Calculated properties

Calculations on the band of the antisymmetric N-H stretch of NH2 bonded to Si (the higher in wavenumber of 2 such; one mode per cell) at the reacting site before the step N-H* + SiMe3(NMe2) → N-SiMe3* + HNMe2 on amorphous Si3N4 with surface NH2 (4.3 nm⁻²) and NH (4.3 nm⁻²) (supercell cross-section 1.2 nm²) with rev-vdW-DF2 (remark: not checked against measurements; one small patch, and a learned potential made the glass) yield an I_IR per cell (E ⊥ surface) of 3.1 km/mol.

With PBEsol, we obtain for the band of the torsion of OH2 bonded to La (mixed with the torsion of OH bonded to Si; one mode per cell) at the reacting site before the step La-O-H* + HfCl4 → La-O-HfCl3* + HCl (earlier: LaCp3 binds at O-H and loses Cp as CpH, then H2O replaces the grafted group's Cp with OH, releasing CpH (twice)) on (101)-oriented alpha-cristobalite SiO2 with 4.9 Q3 Si-OH surface sites per nm² (supercell cross-section 1.6 nm²) (remark: not checked against measurements; other bonds also changed, which the equation doesn't show; less sure, as it couples to atoms that were held; rough, from few k-points) an I_IR per cell (in-plane, x + y) of 7.9 km/mol.

Calculations on the band of the skeletal bend at N bonded to two C and two Ir (mixed with the skeletal bend at Ir bonded to 9 Ir and N; the 3rd highest in wavenumber of 3 such; one mode per cell) at the reacting site before the step SiMe3* → SiMe2* + Me* (earlier: SiMe3(NMe2) dissociates at its bond to NMe2) on clean Ir(111) surface (supercell cross-section 1.0 nm²) with rev-vdW-DF2 (remark: not checked against measurements) yield an I_IR per cell (E ⊥ surface) of 0.0 km/mol.

Calculations on the band of the antisymmetric Hf-O stretch of O bonded to three Hf (mixed with the bend of OH bonded to two Hf; the highest in wavenumber of 3 such; one mode per cell) at the reacting site after the step O-H* + O-HfCl3* → (O)2HfCl2* + HCl (earlier: HfCl4 binds at O-H and loses Cl as HCl; one surface proton had also moved) on hydroxylated m-HfO2(001) with 7.6 bridging OH/nm² (supercell cross-section 1.1 nm²) with PBEsol (remark: not checked against measurements; the product may have lower forms) yield an I_IR per cell (E ⊥ surface) of 110 km/mol.

With rev-vdW-DF2, we obtain for the band of the bend of CH bonded to two C and Mo (the 3rd highest in wavenumber of 3 such; 2 modes per cell) at the reacting site after the step C5H5* → C5H4* + H* (earlier: Cp is adsorbed alone) on bare Mo(110) (1.1 nm² cell) (remark: not checked against measurements; the product may have lower forms) an I_IR per cell (E ⊥ surface) of 15 km/mol.

Calculations on the band of the antisymmetric deformation of CH3 bonded to N (mixed with the bend of CH bonded to two C and Hf; 12 modes per cell) at the reacting site after the step HfCp(NMe2)3 → Hf(C5H5)(NMe2)2* + NMe2* on clean p(2×2)-reconstructed Si(100) surface with asymmetric dimers (supercell cross-section 1.2 nm²) with PBEsol (remark: not checked against measurements; the product may have lower forms) yield an I_IR per cell (E ⊥ surface) of 11 km/mol.

With rev-vdW-DF2, we obtain for the band of the in-plane vibration of H bonded to three Ru (the lower in wavenumber of 2 such; 3 modes per cell) at the reacting site after the step SiH3* → SiH2* + H* (earlier: SiH4 dissociates at its bond to H) on bare Ru(0001) (1.0 nm² cell) (remark: not checked against measurements; other bonds also changed, which the equation doesn't show; the product may have lower forms) an I_IR per cell (E ⊥ surface) of 0.0 km/mol.

With r2SCAN+rVV10, we obtain for the band of the antisymmetric deformation of CH3 bonded to Si (mixed with the antisymmetric deformation of CH3 bonded to N; umbrella of CH3 bonded to N; 7 modes per cell) at the reacting site after the step SiMe3(NMe2) → SiMe3* + NMe2* on clean Cu(100) surface (supercell cross-section 1.0 nm²) (remark: not checked against measurements; the product may have lower forms) an I_IR per cell (E ⊥ surface) of 1.4 km/mol.